{"compound": "bare anatase TiO2(101)", "system": "ordered monolayer of the thiol C12H23F3S (R-SH → RS* + H*, R = 12,12,12-trifluorododecyl, H* on a surface anion), 2.58 molecules per nm², 1 per cell", "method": "BEEF-vdW on rev-vdW-DF2 geometries", "remark": "this kind of calculation missed its lab check; such changes were mostly too negative; protons moved, so the layer isn't quite the equation's product", "ΔWF upon coating (vacuum-level offset, band bending not included) [eV]": -0.64}
{"compound": "bare Cu(100)", "system": "ordered monolayer of the alkyne C20H38 (R-C≡CH → RCC* + ½ H2, R = octadecyl), 4.51 molecules per nm², 2 per cell", "method": "BEEF-vdW on rev-vdW-DF2 geometries", "remark": "this kind of calculation missed its lab check; such changes were mostly too negative", "WF shift vs. uncoated substrate [eV]": -1.63}
{"compound": "bare Cu2O(111)", "system": "ordered monolayer of the amine C10H6F17N (R-NH2 → RNH2*, R = 1H,1H,2H,2H-perfluorodecyl), 1.61 molecules per nm², 1 per cell", "method": "BEEF-vdW on rev-vdW-DF2 geometries", "remark": "this kind of calculation missed its lab check; such changes were mostly too negative; a non-stoichiometric surface may be more stable; includes a rearrangement of the surface; the reference surface relaxed to a lower form", "ΔWF upon coating (vacuum-level offset, band bending not included) [eV]": -0.92}
{"compound": "pristine m-WO₃(001)", "system": "ordered monolayer of the carboxylic acid C7H6O2 (R-COOH → RCOO* + H*, R = phenyl, H* on a surface anion), coverage 3.69 molecules nm⁻², 2 per surface cell", "method": "rev-vdW-DF2", "remark": "this kind of calculation missed its lab check; such changes were mostly too negative; protons moved, so the layer isn't quite the equation's product", "ΔWF upon coating (vacuum-level offset, band bending not included) [eV]": -2.35}
{"compound": "bare TiN(100)", "system": "ordered monolayer of the carboxylic acid C13H26O2 (R-COOH → RCOO* + ½ H2, R = dodecyl), 4.48 molecules per nm², 2 per cell", "method": "rev-vdW-DF2", "remark": "this kind of calculation missed its lab check; such changes were mostly too negative", "WF shift vs. uncoated substrate [eV]": 0.08}
{"compound": "pristine m-ZrO₂(-111)", "system": "ordered monolayer of the phosphonic acid C10H6F17O3P (R-PO(OH)2 → RPO3H* + H*, R = 1H,1H,2H,2H-perfluorodecyl, H* on a surface anion), coverage 2.25 molecules nm⁻², 1 per surface cell", "method": "r²SCAN+rVV10 on rev-vdW-DF2 geometries", "remark": "this kind of calculation missed its lab check; such changes were mostly too negative; protons moved, so the layer isn't quite the equation's product", "ΔWF upon coating (vacuum-level offset, band bending not included) [eV]": 0.24}
{"compound": "bare Au(111)", "system": "ordered monolayer of the thiol C10H5F17S (R-SH → RS* + ½ H2, R = 1H,1H,2H,2H-perfluorodecyl), 3.43 molecules per nm², 1 per cell", "method": "r²SCAN+rVV10 on rev-vdW-DF2 geometries", "remark": "this kind of calculation missed its lab check; without the metal adatoms that real thiolates bind; such changes were mostly too negative; without the herringbone reconstruction", "WF shift vs. uncoated substrate [eV]": -0.03}
{"compound": "pristine m-HfO₂(001)", "system": "ordered monolayer of the sulfonic acid C18H38O3S (R-SO3H → RSO3* + H*, R = octadecyl, H* on a surface anion), coverage 3.79 molecules nm⁻², 1 per surface cell", "method": "r²SCAN+rVV10 on rev-vdW-DF2 geometries", "remark": "this kind of calculation missed its lab check; such changes were mostly too negative", "ΔWF upon coating (vacuum-level offset, band bending not included) [eV]": -1.27}
{"compound": "silanol-terminated alpha-quartz SiO₂(0001) (9.7 OH nm⁻², all geminal)", "system": "ordered monolayer of the aminosilane C14H16F17NSi (O-H* + R-SiMe2(NMe2) → O-SiMe2R* + HNMe2, R = 1H,1H,2H,2H-perfluorodecyl), coverage 2.44 molecules nm⁻², 2 per surface cell", "method": "optB88-vdW on rev-vdW-DF2 geometries", "remark": "this kind of calculation missed its lab check; such changes were mostly too negative", "ΔWF upon coating (vacuum-level offset, band bending not included) [eV]": -0.15}
{"compound": "4H-SiC(0001), with one OH on each top Si atom", "system": "ordered monolayer of the silanetriol C12H28O3Si (O-H* + R-Si(OH)3 → O-Si(OH)2R* + H2O, R = dodecyl), coverage 4.07 molecules nm⁻², 1 per surface cell", "method": "rev-vdW-DF2", "remark": "this kind of calculation missed its lab check; on the hexagonally stacked one of this polytype's two terraces; such changes were mostly too negative; the silanes aren't cross-linked", "ΔWF upon coating (vacuum-level offset, band bending not included) [eV]": 0.38}
{"compound": "bare Mo(110)", "system": "ordered monolayer of the sulfonic acid C8H18O3S (R-SO3H → RSO3* + ½ H2, R = octyl), 4.09 molecules per nm², 2 per cell", "method": "r²SCAN+rVV10 on rev-vdW-DF2 geometries", "remark": "this kind of calculation missed its lab check; such changes were mostly too negative", "WF shift vs. uncoated substrate [eV]": -3.03}
{"compound": "(111) face of Si with one Si–H bond per top-layer atom", "system": "ordered monolayer of the alkyne C10H18 (Si-H* + R-C≡CH → Si-CH=CHR*, R = octyl), coverage 3.91 molecules nm⁻², 2 per surface cell", "method": "optB88-vdW on rev-vdW-DF2 geometries", "remark": "this kind of calculation missed its lab check; such changes were mostly too negative", "ΔWF upon coating (vacuum-level offset, band bending not included) [eV]": -0.97}